{"compound": "Co2PtSiGe", "space_group": "Amm2", "system": "under 6 GPa", "method": "LDA", "mean density of states in a window of roughly ±0.4 eV centred on E_F [states/eV per atom]": 0.949, "maximum local spin moment [μB]": 0.004}
{"compound": "SrCoNiP2", "space_group": "F222", "system": "F222 order", "method": "PBEsol", "mean density of states in a window of roughly ±0.4 eV centred on E_F [states/eV per atom]": 0.780, "spin polarisation in the vicinity of the Fermi level [%]": -1.61, "maximum local spin moment [μB]": 0.198, "energy relative to the ordered I-4m2 structure [meV atom⁻¹]": -7.299}
{"compound": "VCo4Ga3", "space_group": "Cmcm", "system": "under 10 GPa", "method": "r2SCAN", "mean density of states in a window of roughly ±0.4 eV centred on E_F [states/eV per atom]": 0.454, "spin polarisation in the vicinity of the Fermi level [%]": 55.91, "maximum local spin moment [μB]": 0.710}
{"compound": "Sc2Hf6AsP3", "space_group": "Amm2", "system": "on the lattice of Sc2Ti6AsP3", "method": "PBEsol", "mean density of states in a window of roughly ±0.4 eV centred on E_F [states/eV per atom]": 0.468}
{"compound": "Ti5Ni3Pd3Al", "space_group": "Imm2", "system": "under 9 GPa", "method": "r2SCAN", "mean density of states in a window of roughly ±0.4 eV centred on E_F [states/eV per atom]": 0.993}
{"compound": "U2Fe3Si", "space_group": "P63/mmc", "method": "PBEsol+SOC", "mean density of states in a window of roughly ±0.4 eV centred on E_F [states/eV per atom]": 1.569}
{"compound": "TaNiGe", "space_group": "Pnma", "method": "HSE06", "mean density of states in a window of roughly ±0.4 eV centred on E_F [states/eV per atom]": 0.362}
{"compound": "CTe2", "space_group": "Ibam", "system": "under 6 GPa", "method": "SG4", "mean density of states in a window of roughly ±0.4 eV centred on E_F [states/eV per atom]": 0.383}
{"compound": "sigma-phase Ta2Al", "system": "(001) in-plane biaxial strain of -2.4%", "method": "PBEsol", "mean density of states in a window of roughly ±0.4 eV centred on E_F [states/eV per atom]": 0.600, "elastic strain energy [meV atom⁻¹]": 24.36, "mean in-plane stress (negative in compression) [GPa]": -10.09}
{"compound": "CrAu3", "space_group": "Pm-3m", "system": "spins parallel", "method": "LDA", "mean density of states in a window of roughly ±0.4 eV centred on E_F [states/eV per atom]": 0.523, "spin polarisation in the vicinity of the Fermi level [%]": 13.95, "maximum local spin moment [μB]": 3.602}
{"compound": "Ni5Co2SiGe3", "space_group": "P3m1", "method": "v2-sregTM", "mean density of states in a window of roughly ±0.4 eV centred on E_F [states/eV per atom]": 0.656}
{"compound": "WAlS4", "space_group": "Pmmm", "method": "r2SCAN", "mean density of states in a window of roughly ±0.4 eV centred on E_F [states/eV per atom]": 0.390}
{"compound": "TiCo2Ge", "space_group": "P4/mmm", "method": "r²SCAN+rVV10", "remark": "doubtful: a missing or small moment may come from starting with too little spin, or none", "mean density of states in a window of roughly ±0.4 eV centred on E_F [states/eV per atom]": 0.820}
{"compound": "CoAg6Al", "space_group": "P4/mmm", "system": "(001) in-plane biaxial strain of +2.25%", "method": "WC", "mean density of states in a window of roughly ±0.4 eV centred on E_F [states/eV per atom]": 0.607, "maximum local spin moment [μB]": 1.730}
{"compound": "TaNiPt", "space_group": "C2/m", "system": "under 1.5 GPa", "method": "BLYP", "remark": "doubtful: the average over energy may be far from the value at the Fermi level itself, and can even change the other way", "mean density of states in a window of roughly ±0.4 eV centred on E_F [states/eV per atom]": 0.491}
{"compound": "NbMoS4", "space_group": "P-3m1", "method": "r2SCAN", "mean density of states in a window of roughly ±0.4 eV centred on E_F [states/eV per atom]": 0.354}
{"compound": "La6Sn3Se2", "space_group": "I4/mmm", "method": "PBEsol", "mean density of states in a window of roughly ±0.4 eV centred on E_F [states/eV per atom]": 0.690}
{"compound": "Ir2Rh4Al3Ga3", "space_group": "Pmmm", "method": "LDA", "remark": "doubtful: the average over energy may be far from the value at the Fermi level itself, and can even change the other way", "mean density of states in a window of roughly ±0.4 eV centred on E_F [states/eV per atom]": 0.386}
{"compound": "Zr6CN5", "space_group": "C2/m", "system": "+2% uniaxial deformation along [010]", "method": "vdW-DF2", "mean density of states in a window of roughly ±0.4 eV centred on E_F [states/eV per atom]": 0.322, "elastic strain energy [meV atom⁻¹]": 5.126, "axial stress under uniaxial loading (tensile positive) [GPa]": 6.110}
{"compound": "Ru6Al4CuNi", "space_group": "P3m1", "system": "keeping the Ru6Co4CuNi lattice", "method": "HISS", "mean density of states in a window of roughly ±0.4 eV centred on E_F [states/eV per atom]": 0.425}
{"compound": "ZnFeO2", "space_group": "Pmmm", "method": "PBEsol", "mean density of states in a window of roughly ±0.4 eV centred on E_F [states/eV per atom]": 0.685, "isotropic shear modulus μ (Hill approximation) [GPa]": 55.23, "Hill-averaged Young's modulus [GPa]": 150.6, "maximum zone-centre phonon frequency ω_max of the modelled cell [cm^-1]": 475.0, "maximum local spin moment [μB]": 3.375, "Poisson's ratio (Voigt–Reuss–Hill average)": 0.364}
{"compound": "MgV3O8", "space_group": "C2/m", "method": "PBEsol", "mean density of states in a window of roughly ±0.4 eV centred on E_F [states/eV per atom]": 0.309, "spin polarisation in the vicinity of the Fermi level [%]": 88.82, "maximum local spin moment [μB]": 0.847}
{"compound": "Ta3Nb2MoC6", "space_group": "P3m1", "method": "SCAN+rVV10", "mean density of states in a window of roughly ±0.4 eV centred on E_F [states/eV per atom]": 0.379}
{"compound": "Sc7Ni2Te2", "space_group": "Imm2", "method": "LDA", "mean density of states in a window of roughly ±0.4 eV centred on E_F [states/eV per atom]": 0.977}